decomposition of surface-bound CH3C(O)O to surface-bound CH2C(O)O and hydrogen adatom on Rh(100); harmonic transition-state theory on optB88-vdW//rev-vdW-DF2 (remark: the same calculation in rev-vdW-DF2 missed its lab check on barriers); log10 of the forward rate constant in s⁻¹ (200 °C): 5.3; log10 of the forward rate constant in s⁻¹ (300 °C): 6.3; log10 of the forward rate constant in s⁻¹ (400 °C): 7.0; log10 of the backward rate constant in s⁻¹ (300 °C, per site at unit coverages): 7.4
clean Cu(111) surface after addition of 1.5 I/nm², recoil ejection of I from the surface, outward normal impulse on an outermost iodine atom bound to the surface via 3 copper neighbors, recoil energy 3.231 eV, one trajectory in a 0.66 nm² simulation cell at 0 K; r2SCAN molecular dynamics; greatest force pulling the I back: 1.57 eV/Å; rise of the I at the greatest force: 0.88 Å; angle of its flight from the normal (as the I comes clear): 0 degrees; kinetic energy of its lateral motion (as the I comes clear): 0.00 eV; kinetic energy of the slab (as the I comes clear): 0.11 eV; largest displacement in the slab (as the I comes clear): 0.20 Å
Co2 cluster adsorbed on clean IrO2(110), putative global minimum, unreacted with the surface; RPBE (remark: the same calculation in r2SCAN+rVV10 missed its lab check; the thin slab distorts); energy per atom relative to the bulk metal: 1.03 eV; binding energy per atom against free atoms (positive if bound): 3.32 eV
substitutional carbon (C_O) with additional hydrogen near the a-HfO2/a-InGaZnO4 heterointerface, 1.0 Å deep in a-InGaZnO4, measured from interface 2; HSE06 (remark: one site in one model; one charge is only metastable; this method missed its lab check); transition level above valence band of amorphous InGaZnO4 (+1/0): 4.19 eV
near-interfacial O_i defect in an a-Al2O3/a-InGa3Zn2O8 stack, a-Al2O3, 0.2 Å from interface 1, neighbours 1 Ga + 1 O at q = +1, 2 Ga + 1 Zn at q = -2; HISS (remark: one site in one model; shallow levels aren't counted; its depth differs with its charge); stable charge with the Fermi level at the VBM of amorphous InGa3Zn2O8: 1 e; stable charge with the Fermi level at the CBM of amorphous InGa3Zn2O8: -2 e
amorphous In-Ga-Zn oxide (In:Ga:Zn = 1:4:1), O atom (bonded to 1 In and 2 Ga; 2.74 Å from the defect) at an O vacancy holding one H (charge +1; as H on metal; the missing O was bonded to 3 Ga and 1 Zn; nearest metals Ga at 1.8 Å, Ga at 2.0 Å, Ga at 2.4 Å, Zn at 2.6 Å and Ga at 3.6 Å); r²SCAN (remark: not checked against measurements; a learned potential made the glass; without the cell's charged background, about 0.2 eV higher per unit of positive charge; with the core hole its sign may differ); initial-state O 1s binding-energy shift (relative to its element's mean in the defect-free film): -0.12 eV; initial-state O 1s binding-energy shift (relative to the same atom without the defect): 0.04 eV
α-AlF3(01-12) at the pentacoordinated surface site, reaction Al(CH3COO)2* + F* + CH3COOH(g) → Al(CH3COO)3* + HF(g) at a top Al atom (originally bonded to 5 F), cell area 1.92 nm²; ωB97M-V//r2SCAN+rVV10 (remark: not checked against measurements; a state may be metastable); reaction energy of the ligand's uptake: 0.60 eV
dissociation step Ru(CO)5(a) → Ru(CO)4(a) + CO(a) on the Al-terminated RuAl(100) slab with extra Al preadsorbed at an areal density of 14.9 nm⁻², A = 1.61 nm²; harmonic transition-state theory on rev-vdW-DF2 (remark: this method missed its lab check on clean surfaces' barriers; an adsorbed state may be short-lived; the surface itself rearranges; the layer is metastable; may be too fast, as any rise to the separated fragments isn't counted; further bonds break past the saddle); log10 of the forward rate constant in s⁻¹ (200 °C): 10.7; log10 of the forward rate constant in s⁻¹ (300 °C): 11.0; log10 of the forward rate constant in s⁻¹ (400 °C): 11.3
3C-carborundum in F-43m, #216, iron-for-silicon substitution, 3C polytype, charge 0, spin 2, about C3v symmetry, nucleus: C with 4 Si at 1.88 to 1.89 Å, 4.76 Å from the atom with the most spin, mean of 6 alike; HSE06 (remark: may be spin-contaminated); isotropic ¹³C hyperfine coupling a: 2.59 MHz; axial ¹³C hyperfine coupling b (A∥ = a + 2b): 0.53 MHz; net spin on the atom (in its Voronoi cell): 0.015 electrons; net s spin on the atom (in its PAW sphere): 0.002 electrons; net p spin on the atom (in its PAW sphere): 0.008 electrons
sapphire (aluminum(III) oxide), lanthanum-chlorine pair (La_Al–Cl_O), charge 0, spin 1/2, about C1 symmetry, nucleus: O with 4 Al at 1.80 to 1.99 Å, 3.34 Å from the atom with the most spin; DD-PBE0 on HSE06 geometries (remark: this charge is never the stable one); isotropic ¹⁷O hyperfine coupling a: -178 MHz; axial ¹⁷O hyperfine coupling b (A∥ = a + 2b): -9.29 MHz; quadrupole coupling eQVzz/h of ¹⁷O: 3.49 MHz; net spin on the atom (in its Voronoi cell): 0.106 electrons
a-InGaO (In:Ga = 1:5), O atom (bonded to 3 Ga; 2.69 Å from the defect) at an O vacancy holding one H (charge +1; as H on metal; the missing O was bonded to 3 Ga; nearest metals Ga at 1.8 Å, Ga at 2.0 Å, Ga at 2.1 Å, Ga at 3.1 Å and Ga at 3.6 Å); r²SCAN (remark: such values missed their lab check; a learned potential made the glass; the sign means little, as η is near 1); quadrupole coupling C_Q of ¹⁷O: 4.23 MHz; field-gradient asymmetry η: 0.98
gaseous ZrPh(OMe)3, name: trimethoxo(phenyl)zirconium; G0W0@ωB97X-D3(BJ)//ωB97X-D3(BJ) (remark: not checked against measurements); binding energy of occupied level 1 (counted from the highest, with levels of like energy grouped): 8.7 eV; binding energy of occupied level 2 (counted from the highest, with levels of like energy grouped): 9.0 eV; binding energy of occupied level 3 (counted from the highest, with levels of like energy grouped): 10.2 eV; binding energy of occupied level 4 (counted from the highest, with levels of like energy grouped): 10.6 eV; binding energy of occupied level 5 (counted from the highest, with levels of like energy grouped): 11.1 eV; binding energy of occupied level 6 (counted from the highest, with levels of like energy grouped): 11.6 eV